Simulation summary

Q: What does GGA-PBE give for Ni$_5$PtFe$_6$ in P4/mmm (uniaxially strained by +0.8% along [110])?
A: The mean ε$_{trans}$ is -0.299 %.

Q: What does GGA-PBEsol give for PbSiGe$_2$ in P3m1 (uniaxially strained by -2.4% along [1-100])?
A: The mean ε$_{trans}$ is 0.625 %.

Q: What does GGA-PBE give for SnSrNa$_2$O$_4$ in P-6m2 (uniaxially strained by +1.6% along [0001])?
A: The mean ε$_{trans}$ is -0.268 %.

Task: estimate the GGA-PBEsol result for Fe$_2$S$_3$ in R-3c (uniaxially strained by +1.5% along [0001]).
Answer: mean ε$_{trans}$ -0.378 %